Computed values

| compound | symmetry | system | measured | functional | remark | result |
|---|---|---|---|---|---|---|
| scandium indium aluminum nitride ScInAl2N4 | #115 | +1.2% biaxial strain in the (100) plane | - | DFT-PBEsol | - | energy relative to the unstrained cell 3.584 meV/atom; mean in-plane stress, positive in tension 3.912 GPa |
| diamond (carbon) | - | +3% biaxial strain in the (110) plane | unstrained C (diamond, Fd-3m): electronic permittivity 5.67 (square of refractive index, optical refractive index), refractive index 2.418 (at 589 nm, mean value) | DFT (r2SCAN) | - | lowest optical phonon at the zone centre (negative if imaginary) 1211 cm⁻¹; mean electronic relative permittivity 5.909; long-wavelength refractive index (mean over directions) 2.431 |
| W8SiGe3 | P422 | - | - | hybrid DFT (HSE06) | without LO-TO splitting | highest zone-center phonon frequency 442 cm-1 |
| intermetallic CrNi3Zn2 | #123 | - | - | DFT (LDA) | - | density of states within about 0.2 eV of the Fermi level 0.688 states/eV per atom |
| mercury magnesium telluride HgMg3Te4 | #215 | - | - | DFT (r2SCAN) | - | density 4.758 g/cm³; mean distance to the nearest neighbour 2.804 Å; lattice constant a 6.492 Å; mean distance from Te to its 4 nearest neighbours 2.811 Å |
| Co3NiSi2 | P-4m2 | - | - | WC | - | computed band gap 0.00 eV |
| AgZn2AlO4 | I-42m | - | - | r2SCAN+D4 | doubtful | static dielectric constant 8.8 |
| Mg2CdZn2Se5 | I-4m2 | - | - | MS-PBEl | - | mean electron effective mass 0.15 m_e |
| VGa2F4 | I4/mmm | - | - | DFT-PBEsol | - | density 3.728 g/cm³; mean distance to the nearest neighbour 1.931 Å; lattice constant a 3.813 Å; lattice constant c 16.32 Å |
| rhodium copper silicide Rh2CuSi | #225 | - | - | rev-vdW-DF2 | - | density of states within about 0.2 eV of the Fermi level 0.413 states/eV per atom; mean Fermi velocity 5.005 10⁵ m/s |
| thallium copper oxide TlCu3O2 | #3 | at 20 GPa | - | DFT (r2SCAN) | - | density 10.03 g/cm³; mean distance to the nearest neighbour 1.997 Å; change in volume -26.80 % |
| intermetallic Ti5Ga | #65 | +1% uniaxial strain along [001] | - | SevenNet-0 (machine-learned potential) | doubtful: it relaxed to a cell whose proportions differ from the given one's by over 8% | lowest optical phonon at the zone centre (negative if imaginary) 87.02 cm⁻¹ |
| thallium scandium fluoride TlScF6 | #148 | - | - | DFT-PBEsol | - | static dielectric constant 8.3 |
| Sr4O2IBr3 | #8 | - | - | DFT-PBEsol | - | mean electronic relative permittivity 3.676; long-wavelength refractive index (mean over directions) 1.917 |
| Sn2HfGeN4 | #8 | +2% uniaxial strain along [010] | - | DFT-PBEsol | - | energy relative to the unstrained cell 3.127 meV/atom; uniaxial stress, positive in tension 3.277 GPa |
| PdTe2 | P-3m1 | -1% uniaxial strain along [11-20] | - | rev-vdW-DF2 | - | lowest optical phonon at the zone centre (negative if imaginary) 78.09 cm⁻¹ |
| copper titanium telluride Cu4TiTe4 | #121 | - | - | DFT (LDA) | doubtful: it includes the strain energy of another functional's geometry | formation energy -0.25 eV/atom |
| CdZn4S4Se | #160 | - | - | hybrid DFT (HSE06) | - | computed smallest direct gap 1.819 eV |
| intermetallic YAu2 | #139 | - | - | DFT (LDA) | - | density of states within about 0.2 eV of the Fermi level 0.351 states/eV per atom; mean Fermi velocity 6.711 10⁵ m/s |
| magnesium zinc oxide Mg3ZnO4 | #47 | at 4 GPa | - | DD-r2SCANH | - | computed smallest direct gap 7.176 eV |
| α-Bi2SeO5 | - | +0.8% uniaxial strain along [001] | - | HSE06+D3(BJ) | - | computed smallest direct gap 4.129 eV |
| intermetallic Mn2Fe4AlIn5 | #139 | - | - | DFT-PBEsol | - | net magnetic moment 1.17 μB/atom |
| Sn5Si2C | #156 | - | - | SevenNet-0 (machine-learned potential) | doubtful: it relaxed to a cell whose proportions differ from the given one's by over 8% | volume 25.7 Å³/atom |
| RbKLiBi | P21/m | - | - | hybrid DFT (HSE06) | - | mean distance from Rb to its 15 nearest neighbours 4.112 Å; mean distance from K to its 15 nearest neighbours 4.113 Å |
| intermetallic Nb10MnRe | #139 | - | - | MACE-MPA-0 (machine-learned potential) | - | lowest optical phonon at the zone centre (negative if imaginary) 75.08 cm⁻¹ |
| Mn2AlPb | I4mm | on the lattice of Mn2AlGe | - | DFT-PBEsol | - | lowest optical phonon at the zone centre (negative if imaginary) 79.45 cm⁻¹ |
| SnGe2S5Te | #1 | - | - | DFT (LDA) | - | volume 21.1 Å³/atom |
| cesium aluminum silicide CsAlSi | #187 | - | - | AM05 | - | computed smallest direct gap 0.642 eV |
| intermetallic ScAuZn2 | #139 | on the lattice of ScIrZn2 | - | DFT-PBEsol | - | resistivity times mean free path, ρλ (in the basal plane) 14.66 10⁻¹⁶ Ω m²; resistivity times mean free path, ρλ (along c) 11.37 10⁻¹⁶ Ω m² |
| indium scandium oxide In3ScO6 | #148 | on the lattice of Y3ScO6 | - | DSH | - | computed smallest direct gap 3.980 eV |
| intermetallic Ta2NbWRu2 | #65 | at 10 GPa | - | MACE-MPA-0 (machine-learned potential) | without LO-TO splitting | highest zone-center phonon frequency 229 cm-1 |
| aluminum vanadate | #63 | - | - | PBEsol+U | - | hole mass (harmonic mean over directions) 1.843 m_e |